crystal, space group, theory, density of states within about 0.4 eV of the Fermi level [states/eV per atom]
CsCl-type RuSi, Pm-3m, HSE, 0.116